Computed values

GeSe2 glass, one CO molecule; r2SCAN+rVV10 (remark: not checked against measurements; a learned potential made the glass; in some cells counted from a lower form of the glass); incorporation energy at the lowest-energy site (relative to the isolated gas species, negative if bound, median of 5 supercells) -0.27 eV; median solution energy over 5 cells with zero-point correction (most favourable site in each, relative to the free gas, negative if bound) -0.25 eV